monoclinic hafnium oxide, aluminum–lithium complex (Al$_{Hf}$–Li$_{i}$), charge +1, spin 1/2, about C1 symmetry, nucleus: O with 1 Al at 1.90 Å, 1 Li at 1.92 Å, 1 O at 2.17 Å and 2 Hf at 2.20 to 2.74 Å, with the most spin | DD-PBE0 on HSE06 geometries | ¹⁷O isotropic hyperfine coupling constant: -54.0 MHz | anisotropic part b of the ¹⁷O hyperfine interaction (A∥ = a$_{iso}$ + 2b): -83.1 MHz | nuclear quadrupole coupling constant of ¹⁷O: -8.69 MHz | spin density integrated over the atom's Voronoi cell: 0.522 electrons
C-type yttrium oxide, nitrogen–vacancy complex (N$_{O}$–v$_{Y}$), charge -3, spin 1/2, on the Y site with 6 O at a mean 2.28 Å, about C1 symmetry, nucleus: O with 4 Y at 2.27 to 2.29 Å, 3.15 Å from the atom with the most spin | PBEsol on HSE06 geometries | ¹⁷O isotropic hyperfine coupling constant: -2.02 MHz | anisotropic part b of the ¹⁷O hyperfine interaction (A∥ = a$_{iso}$ + 2b): -1.71 MHz | nuclear quadrupole coupling constant of ¹⁷O: -0.80 MHz | spin density integrated over the atom's Voronoi cell: 0.009 electrons
α-quartz silica, carbon–potassium complex (C$_{O}$–K$_{i}$), charge 0, spin 1/2, about C1 symmetry, nucleus: O with 2 Si at 1.61 to 1.62 Å, 2.79 Å from the atom with the most spin | r2SCAN on HSE06 geometries (remark: in a test radical the isotropic part was over 25% off the all-electron value) | ¹⁷O isotropic hyperfine coupling constant: -11.4 MHz | anisotropic part b of the ¹⁷O hyperfine interaction (A∥ = a$_{iso}$ + 2b): -4.62 MHz
θ-alumina, nitrogen–vacancy complex (N$_{O}$–v$_{Al}$), charge -2, spin 1, on the Al site with 4 O at a mean 1.77 Å and the O site with 3 Al at a mean 1.83 Å, about Cs symmetry, nucleus: O with 3 Al at 1.76 to 1.85 Å, 2.7 Å from the atom with the most spin, mean of 2 alike | HSE | ¹⁷O isotropic hyperfine coupling constant: -5.30 MHz | anisotropic part b of the ¹⁷O hyperfine interaction (A∥ = a$_{iso}$ + 2b): -2.15 MHz | nuclear quadrupole coupling constant of ¹⁷O: 4.07 MHz | quadrupolar asymmetry parameter η$_{Q}$: 0.17 | spin density integrated over the atom's Voronoi cell: 0.021 electrons | N$_{s}$↑ − N$_{s}$↓ in the atom's PAW sphere: 0.001 electrons
m-zirconia, zirconium-site gallium, charge +1, spin 1, about C1 symmetry, nucleus: O with 1 Ga at 1.89 Å and 2 Zr at 2.14 to 2.15 Å, 2.62 Å from the atom with the most spin | PBEsol on HSE06 geometries (remark: a lower, rearranged state exists) | ¹⁷O isotropic hyperfine coupling constant: -5.28 MHz | anisotropic part b of the ¹⁷O hyperfine interaction (A∥ = a$_{iso}$ + 2b): 5.89 MHz | nuclear quadrupole coupling constant of ¹⁷O: -2.52 MHz | spin density integrated over the atom's Voronoi cell: 0.146 electrons
rutile (titanium dioxide), titanium-site rhodium, charge +1, spin 1, about Cs symmetry, nucleus: O with 1 Rh at 1.82 Å and 2 Ti at 2.15 to 2.16 Å, 1.82 Å from the atom with the most spin | PBEsol on HSE06 geometries | ¹⁷O isotropic hyperfine coupling constant: -5.50 MHz | anisotropic part b of the ¹⁷O hyperfine interaction (A∥ = a$_{iso}$ + 2b): -14.9 MHz | nuclear quadrupole coupling constant of ¹⁷O: -3.88 MHz | spin density integrated over the atom's Voronoi cell: 0.369 electrons
wurtzite ZnO (P63mc), Cu on Zn's site next to Mg on Zn's site, charge 0, spin 1/2, about C1 symmetry, nucleus: O with 1 Cu at 1.89 Å and 3 Zn at 1.99 Å, 1.89 Å from the atom with the most spin | r2SCAN on HSE06 geometries (remark: in a test radical the isotropic part was over 25% off the all-electron value) | ¹⁷O isotropic hyperfine coupling constant: -44.7 MHz | anisotropic part b of the ¹⁷O hyperfine interaction (A∥ = a$_{iso}$ + 2b): -22.5 MHz
hexagonal La2O3 (P-3m1), N on O's site next to Zr on La's site, charge +1, spin 1/2, on the O site with 6 La at a mean 2.73 Å, about C1 symmetry, nucleus: O with 4 La at 2.36 to 2.50 Å, 4.87 Å from the atom with the most spin | PBEsol on HSE06 geometries (remark: this charge is never the stable one) | ¹⁷O isotropic hyperfine coupling constant: -4.36 MHz | anisotropic part b of the ¹⁷O hyperfine interaction (A∥ = a$_{iso}$ + 2b): -3.27 MHz | nuclear quadrupole coupling constant of ¹⁷O: -0.69 MHz | spin density integrated over the atom's Voronoi cell: 0.021 electrons
monoclinic gallium oxide, calcium–gallium complex (Ca$_{Ga}$–Ga$_{i}$), charge +1, spin 1/2, on the Ga site with 6 O at a mean 2.00 Å, about C1 symmetry, nucleus: O with 4 Ga at 1.90 to 2.11 Å, 2.92 Å from the atom with the most spin | r2SCAN on HSE06 geometries (remark: this charge is never the stable one; in a test radical the isotropic part was over 25% off the all-electron value) | ¹⁷O isotropic hyperfine coupling constant: -80.4 MHz | anisotropic part b of the ¹⁷O hyperfine interaction (A∥ = a$_{iso}$ + 2b): -9.76 MHz
rock-salt magnesium oxide, lithium–scandium complex (Li$_{Mg}$–Sc$_{Mg}$), charge +1, spin 1/2, about Cs symmetry, nucleus: O with 5 Mg at 2.06 to 2.11 Å and 1 Li at 2.07 Å, 2.99 Å from the atom with the most spin, mean of 2 alike | DD-PBE0 on HSE06 geometries (remark: HSE06, which gave the structure, may spread the hole too far) | ¹⁷O isotropic hyperfine coupling constant: -4.91 MHz | anisotropic part b of the ¹⁷O hyperfine interaction (A∥ = a$_{iso}$ + 2b): -7.20 MHz | nuclear quadrupole coupling constant of ¹⁷O: -0.92 MHz | spin density integrated over the atom's Voronoi cell: 0.041 electrons
ordered Hf$_{0.5}$Zr$_{0.5}$O$_{2}$ (Pc, No. 7), hafnium-site platinum, polar orthorhombic phase, Hf and Zr in alternate (001) planes, charge -1, spin 1/2, about C1 symmetry, nucleus: O with 1 Hf at 2.03 Å and 2 Zr at 2.03 to 2.13 Å, 2.81 Å from the atom with the most spin | DD-PBE0 on HSE06 geometries | ¹⁷O isotropic hyperfine coupling constant: -14.9 MHz | anisotropic part b of the ¹⁷O hyperfine interaction (A∥ = a$_{iso}$ + 2b): -2.85 MHz | nuclear quadrupole coupling constant of ¹⁷O: 0.85 MHz | spin density integrated over the atom's Voronoi cell: 0.023 electrons
tetragonal rutile tin dioxide, tin-site technetium, charge +2, spin 1/2, about D2h symmetry, nucleus: O with 3 Sn at 2.04 to 2.07 Å, 5.67 Å from the atom with the most spin, mean of 4 alike | HSE | ¹⁷O isotropic hyperfine coupling constant: -0.45 MHz | anisotropic part b of the ¹⁷O hyperfine interaction (A∥ = a$_{iso}$ + 2b): -0.20 MHz | nuclear quadrupole coupling constant of ¹⁷O: 6.67 MHz | quadrupolar asymmetry parameter η$_{Q}$: 0.13 | spin density integrated over the atom's Voronoi cell: 0.001 electrons | p-projected spin magnetization within the atom's PAW sphere: 0.001 electrons
rutile GeO2 (P42/mnm), Ir on Ge's site, charge +1, spin 1, about D2h symmetry, nucleus: O with 2 Ge at 1.91 Å and 1 Ir at 1.92 Å, 1.92 Å from the atom with the most spin, mean of 2 alike | PBEsol on HSE06 geometries | ¹⁷O isotropic hyperfine coupling constant: -1.22 MHz | anisotropic part b of the ¹⁷O hyperfine interaction (A∥ = a$_{iso}$ + 2b): -8.14 MHz | nuclear quadrupole coupling constant of ¹⁷O: 6.64 MHz | spin density integrated over the atom's Voronoi cell: 0.137 electrons
hafnon (hafnium silicate), hafnium-site cobalt, charge -2, spin 3/2, about Cs symmetry, nucleus: O with 1 Si at 1.61 Å, 1 Hf at 2.16 Å and 1 Co at 2.19 Å, 2.19 Å from the atom with the most spin | DD-PBE0 on HSE06 geometries | ¹⁷O isotropic hyperfine coupling constant: -11.2 MHz | anisotropic part b of the ¹⁷O hyperfine interaction (A∥ = a$_{iso}$ + 2b): -1.65 MHz | spin density integrated over the atom's Voronoi cell: 0.020 electrons